1. CsYHgBr6 (space group P312): r2SCAN+D3(BJ) (remark: doubtful) hole mass (harmonic mean over directions) 3.533 m_e
2. Au3AgLi4O4 (space group C2/m, No. 12): WC (remark: doubtful: it includes the strain energy of another functional's geometry) energy of formation -0.9 eV/atom
3. CaLaNiCu (space group Amm2), -4.5% uniaxial strain along [001]: HSEsol density of states within about 0.2 eV of the Fermi level 0.562 states/eV per atom, mean Fermi velocity 4.197 10⁵ m/s, energy relative to the unstrained cell 5.090 meV/atom, uniaxial stress, positive in tension -1.764 GPa
4. TiTaN2 (space group Pmn21, No. 31), lattice fixed to that of TaWN2: HSE06 density of states within about 0.2 eV of the Fermi level 0.365 states/eV per atom
5. InCoSc2 (space group P4/mmm, No. 123), (100)-plane biaxial strain: -0.5%: HISS (remark: without LO-TO splitting) top optical phonon 273 cm-1
6. FrScSe2 (space group P63/mmc): r2SCAN+D3(BJ) static permittivity 14
7. IrRbS2 (space group R-3m, No. 166): optB88-vdW energy of formation -0.9 eV/atom
8. Sc2RuP (space group Amm2): HSEsol computed band gap 0.0 eV
9. ZnMgSe2 (space group I-42d, No. 122): PBEsol energy of formation -0.9 eV/atom
10. Bi2MgTe4 (space group R-3m, No. 166), strained +3.6% in shear between [0001] and [1-100]: r2SCAN+D3(BJ) energy relative to the unstrained cell 2.800 meV/atom, shear stress 0.792 GPa
11. Cu2SbPS8 (space group C2, No. 5): rVV10 bulk modulus 20 GPa
12. GaAuNi2 (space group P4/mmm, No. 123): HSE12s density of states within about 0.2 eV of the Fermi level 0.188 states/eV per atom, mean Fermi velocity 4.842 10⁵ m/s
13. Ca2SrNa3AsSb2 (space group Amm2, No. 38): PBEsol mean electron mass 0.16 m_e
14. BaO2 (space group Cmcm, No. 63): sX-LDA computed band gap 3.9 eV
15. AgV3 (space group Cmmm, No. 65): r²SCAN density 7.597 g/cm³, mean distance to the nearest neighbour 2.549 Å, lattice constant a 3.070 Å, lattice constant b 4.268 Å, lattice constant c 8.697 Å, mean distance from the Ag site to its 14 nearest neighbours 2.898 Å
16. CsKCd2SPo2 (space group Cm), +3.6% biaxial strain in the (001) plane: HSE06 lattice constant a 15.48 Å, lattice constant b 4.894 Å, lattice constant c 8.756 Å, density 5.094 g/cm³, mean distance to the nearest neighbour 2.891 Å, shortest distance from S to its first shell of neighbours 2.527 Å
17. AlV3 (space group P4/mmm, No. 123), (100)-plane biaxial strain: -0.8%: r²SCAN (remark: without LO-TO splitting) top optical phonon 342 cm-1
18. Mg3AlGaSe6 (space group R3m): r2SCAN+D4 computed smallest direct gap 0.173 eV
19. Al2Cu2S2TeSe (space group P1, No. 1): TASK computed band gap 2.2 eV
20. Ag2BaS2 (space group P-3m1, No. 164): PET-OMAD-S (machine-learned potential) elastic constant C44 10.96 GPa, Poisson's ratio (Hill average) 0.359, longitudinal speed of sound in a polycrystal 3.725 km/s, transverse speed of sound in a polycrystal 1.745 km/s, elastic Debye temperature 205.9 K
21. SnCdPbS3 (space group P3m1, No. 156), (0001)-plane biaxial strain: +1.5%: SevenNet-0 (machine-learned potential) (remark: without LO-TO splitting) top optical phonon 240 cm-1
22. HfZn2SiO6 (space group R3, No. 146): SevenNet-l3i5+D3(BJ) (machine-learned potential) elastic constant C44 99.64 GPa, Poisson's ratio (Hill average) 0.305, longitudinal speed of sound in a polycrystal 6.982 km/s, transverse speed of sound in a polycrystal 3.699 km/s, elastic Debye temperature 569.8 K
23. Cs2TiSe3 (space group Cmcm): MACE-MPA-0+D3(BJ) (machine-learned potential) shear modulus (Hill average) 5.99 GPa, Young's modulus (Hill average) 16.54 GPa, Poisson's ratio (Hill average) 0.380, longitudinal speed of sound in a polycrystal 2.645 km/s, transverse speed of sound in a polycrystal 1.163 km/s, elastic Debye temperature 120.2 K
24. ThCs2Br5I (space group I4mm, No. 107), uniaxially strained by +0.8% along [100]: r²SCAN volume 42 Å³/atom